hydroxylated wurtzite ZnO(0001) (5.6 bridging OH/nm²), reacted Cl2 (split into Cl (on Zn) and Cl (on O and Zn)), surface coverage 0.92 nm⁻²; r2SCAN on r2SCAN+rVV10 geometries (remark: the slab has an unscreened polarization field; other products may be lower); change in vacuum level on adsorption (after minus before) 1.53 eV
Al₃Hf (I4/mmm), one extra Hf atom, on the Al sublattice, displacing the host Al, D0_22 type; LAK + defect scattering theory (remark: not checked against measurements; less reliable, as a host atom has left its site); isotropic average of the dilute-limit defect resistivity per at.% 18.1 μΩ cm per at.%